Calculated properties

According to DFT (PBEsol), InAu2Sb (Pm) has a formation energy per atom of -0.14 eV atom⁻¹.
At the r2SCAN meta-GGA level, Hf2Au3 (P4/nmm) shows a lowest ω$_{opt}$(Γ) (< 0 if imaginary) of 42.09 cm^-1.
According to HSE06 hybrid DFT, Al4SiC4 (P63mc) (+2% uniaxial strain along [1-100]) (remark: without LO-TO splitting) has a highest phonon wavenumber at q = 0 (without LO–TO splitting) of 930 cm^-1.
According to WC, AgBaCd$_{2}$Si (I4mm, no. 107) has a N(E) within ~0.2 eV of E$_{F}$ of 0.361 states/eV per atom.
At the rVV10 level, SbN2SeS (C2/m) shows a N(E) within ~0.4 eV of E$_{F}$ of 0.357 states/eV per atom, a Hill-averaged shear modulus G$_{H}$ of 6.86 GPa, a Young's modulus E in the Hill approximation of 18.08 GPa, a SbN$_{2}$Se$_{2}$–SbN$_{2}$S$_{2}$ mixing energy (C2/m endmembers as reference) of 0.019 meV atom⁻¹ and a Poisson's ratio (Hill) of 0.318.
According to PET-MAD-S 1.6 (machine-learned potential), TiV5 (P-3m1) has a formation energy per atom of 0.05 eV atom⁻¹.
According to r2SCAN meta-GGA, Cu$_{3}$O$_{4}$Sr (Cmmm, no. 65) (-1.5% strain along [010], no Poisson relaxation) has an average nearest-neighbor distance of 2.001 Å, a shortest Sr–X distance (X in the first shell) of 2.624 Å and a longest Sr bond length in the first coordination shell of 2.624 Å.
At the vdW-DF-cx level, TiAl2Si2 (P-3m1) (on the lattice of ScAl2Si2) shows a N(E) within ~0.2 eV of E$_{F}$ of 0.521 states/eV per atom.
According to DFT (PBEsol), Ta$_{4}$W$_{3}$ (P6/mmm, no. 191) has an elastic stiffness constant C$_{33}$ of 384.0 GPa, an elastic stiffness constant C$_{44}$ of 57.28 GPa, a Poisson's ratio (Hill) of 0.347, a polycrystalline longitudinal sound velocity of 4.518 km s⁻¹, a v$_{t}$ (polycrystal) of 2.187 km s⁻¹ and a Debye temperature derived from elastic moduli of 282.5 K.
According to MACE-MPA-0 (machine-learned potential), Al$_{2}$As$_{3}$In$_{3}$P$_{2}$ (Imm2, no. 44) (remark: without LO-TO splitting) has a highest phonon wavenumber at q = 0 (without LO–TO splitting) of 373 cm^-1.
At the DFT (PBEsol) level, Cs3RbNa2Sb2 (P3m1) shows a K$_{0}$ of 12 GPa.
At the r2SCAN meta-GGA level, Au$_{2}$Mg$_{3}$Zn (Cmmm, no. 65) shows a lattice parameter a of 4.605 Å, a b-axis length of 13.87 Å, a cell parameter along the c axis of 3.269 Å, a calculated density of 8.462 g/cm^3 and an average nearest-neighbor distance of 2.797 Å.
At the DSH level, RbLi5O6 (Imm2) shows a theoretical energy gap of 7.06 eV.
At the MGGAC level, CaHg$_{2}$S$_{5}$Zn$_{2}$ (R3m, no. 160) shows a CBM effective mass of 0.20 mₑ.
At the HSE06 hybrid DFT level, CuInO$_{3}$SeSr$_{2}$ (P4/nmm, no. 129) (at the lattice parameters of Sr$_{2}$CuInO$_{3}$S) shows a lowest ω$_{opt}$(Γ) (< 0 if imaginary) of -57.97 cm^-1.
According to r2SCAN meta-GGA, Cd4S3Se (Cm) (remark: without LO-TO splitting) has a highest phonon wavenumber at q = 0 (without LO–TO splitting) of 287 cm^-1.
At the r²SCAN+D3(BJ) level, H$_{2}$HfSe$_{2}$ (C2/m, no. 12) shows an average volume per atom of 21.2 Å3/atom.
At the HSEsol level, C$_{4}$Ta$_{2}$TiV (P2/m, no. 10) shows an average volume per atom of 10.0 Å3/atom.
At the r²SCAN+rVV10 level, HgMg$_{2}$N$_{2}$ (C2/m, no. 12) shows a formation energy per atom of -0.37 eV atom⁻¹.
At the HSE06 hybrid DFT level, N$_{2}$Y$_{3}$ (C2/m, no. 12) shows an average volume per atom of 18.3 Å3/atom.
At the r2SCAN meta-GGA level, HgMg$_{3}$Se$_{3}$Te (P3m1, no. 156) shows a directionally averaged hole effective mass (harmonic mean) of 0.288 mₑ.
At the DFT-LDA level, infinite-layer SrCuO2 (P4/mmm) shows a N(E) within ~0.2 eV of E$_{F}$ of 0.180 states/eV per atom and a Fermi velocity averaged over the Fermi surface of 6.731 10⁵ m/s.
According to vdW-DF-cx, Sc4SbTe4 (C2/m) (remark: doubtful: it includes the strain energy of another functional's geometry) has a formation energy per atom of -1.24 eV atom⁻¹.
According to r2SCAN meta-GGA, L12 CrPd$_{3}$ (Pm$\bar{3}$m, no. 221) (under +4.5% shear between [110] and [001]) (remark: not the ground state) has a lowest ω$_{opt}$(Γ) (< 0 if imaginary) of 131.1 cm^-1.
At the TASK level, AgNaSiTe$_{4}$Zn (I$\bar{4}$, no. 82) shows a theoretical minimum direct energy gap of 2.409 eV.
At the HSE06 hybrid DFT level, Al$_{4}$Ir$_{5}$Mo (P4/mmm, no. 123) shows an average volume per atom of 13.5 Å3/atom.
At the r2SCAN meta-GGA level, lithium hexafluorobismuthate (P312, no. 149) (remark: doubtful) shows a directionally averaged hole effective mass (harmonic mean) of 3.712 mₑ.
At the DFT (PBEsol) level, C$_{3}$Ge$_{2}$Si$_{5}$ (I$\bar{4}$m2, no. 119) shows a lowest ω$_{opt}$(Γ) (< 0 if imaginary) of 68.37 cm^-1.
At the DFT (PBEsol) level, rock-salt ScAs (Fm-3m) shows a Hill-averaged shear modulus G$_{H}$ of 56.76 GPa, a Young's modulus E in the Hill approximation of 141.4 GPa, an elastic stiffness constant C$_{11}$ of 212.5 GPa, an elastic stiffness constant C$_{12}$ of 32.76 GPa, an elastic stiffness constant C$_{44}$ of 41.37 GPa and a largest normal-mode wavenumber at the simulation cell's Brillouin-zone center of 252.5 cm^-1.
According to r²SCAN+rVV10, vanadium(IV) sulfide (Pa$\bar{3}$, no. 205) (at the lattice parameters of MnS$_{2}$) has a net spin moment of 1.00 μB per atom.
According to r2SCAN meta-GGA, Ca$_{2}$F$_{2}$S (P$\bar{3}$m1, no. 164) (under +1.5% shear between [0001] and [1$\bar{1}$00]) has an average nearest-neighbor distance of 2.433 Å, a shortest S–X distance (X in the first shell) of 2.809 Å and a longest S bond length in the first coordination shell of 2.833 Å.
At the HSE06 hybrid DFT level, AgBr$_{6}$NaSn$_{2}$ (R3, no. 146) (at the lattice parameters of AgNaSn$_{2}$Cl$_{6}$) shows a lowest ω$_{opt}$(Γ) (< 0 if imaginary) of 29.79 cm^-1.